We ran r2SCAN+rVV10 on KTl2PaBr8 (P2/m) and found that its energy spacing of the two uppermost valence bands is 0.37 eV.

When CsReCl6 (R-3) is calculated with r2SCAN+rVV10, the m(Re) is 1.25 μ_B.

We ran r2SCAN on BiAuOS (P2_1) and found that its ΔE_f is -0.63 eV per atom.

When La8Ge3Se4S (R-3m) is calculated with r2SCAN+rVV10, the E_F-referenced center of mass of the occupied Ge 4p partial DOS is -1.33 eV, the occupation n_4p per Se atom is 4.5, the E_F-referenced center of mass of the occupied Se 4p partial DOS is -3.97 eV, the occupation n_3p per S atom is 4.6 and the E_F-referenced center of mass of the occupied S 3p partial DOS is -4.26 eV.

We ran r2SCAN on the 237Np Mössbauer spectrum of TlNp6O18 (P1) and found that its site-averaged isomer shift δ_IS (rel. to NpAl2) is -52 mm/s.

When PdAu3In2 (C2/m) is calculated with r2SCAN, the Im ε_inter at ħω = 0.5 eV is 117, the Im ε_inter at ħω = 0.75 eV is 63, the Im ε_inter at ħω = 1 eV is 43, the Im ε_inter at ħω = 1.25 eV is 31, the Im ε_inter at ħω = 1.5 eV is 23 and the Im ε_inter at ħω = 2 eV is 14.

We ran r2SCAN on La2YFe9 (R-3m) and found that its product of resistivity and electron mean free path along the least favourable axis is 19.9 ×10⁻¹⁶ Ω m² and its current spin polarization is 29 %.

We ran r2SCAN on Ti6PtSe2 (P-62m) and found that its density of states at the Fermi level with spin-orbit coupling is 0.48 per eV per atom.

When HgPtTeO6 (P-31c) is calculated with r2SCAN, the m_h* (ab plane) is 3.4 mₑ and the hole eff. mass (c direction) is 3.6 mₑ.

We ran r2SCAN+U shifted to the HSE06 gap on SrTiF5 (P2_1/c) and found that its direct absorption onset at α = 1 μm⁻¹ is 5.24 eV, its theoretical E_onset − E_g is 1.93 eV, its direct absorption onset at α = 10 μm⁻¹ is 8.15 eV, its linear absorption coefficient (direct transitions, 589 nm) is 0.00 per μm and its photovoltaic efficiency limit of a 0.5 μm film from direct optical transitions is 0.2 %.

We ran r2SCAN on LaHfZn2 (P4/mmm) and found that its ħω_p is 3.44 eV, its RMS Fermi velocity is 3.76 ×10⁵ m/s, its ρλ is 17.7 ×10⁻¹⁶ Ω m², its minimum plasma frequency is 2.43 eV, its largest intraband plasma frequency is 3.85 eV and its best-axis ρλ is 14.4 ×10⁻¹⁶ Ω m².

When HgCdPCl2 (C2/m) is calculated with r2SCAN+rVV10, the electron density-of-states effective mass is 0.63 mₑ, the CB effective density of states at 300 K is 1.3e+19 cm⁻³, the splitting between the lowest and second-lowest conduction bands is 1.13 eV, the hole effective mass is 0.84 mₑ, the hole density-of-states effective mass is 2.5 mₑ and the valence-band effective DOS at 300 K is 1e+20 cm⁻³.

When CaAl3 (P6_3/mmc) is calculated with r2SCAN, the product of resistivity and electron mean free path along the least favourable axis is 16.9 ×10⁻¹⁶ Ω m².

When perovskite-type PrRh3B is calculated with r2SCAN, the perceptual lightness L* is 78, the CIELAB a* (+ red, − green) is 0.00, the b* coordinate in CIELAB colour space is -3 and the C* value in CIELAB color space is 3.

We ran r2SCAN on Ba2Au3Zn4Al (P-4m2) and found that its occupation n_3p per Al atom is 3.1 and its E_F-referenced center of mass of the occupied Al 3p partial DOS is -2.42 eV.

When titanite-type CaGe2O5 (C2/c) is calculated with GW (G0W0 from r2SCAN), the theoretical bandgap is 5.49 eV.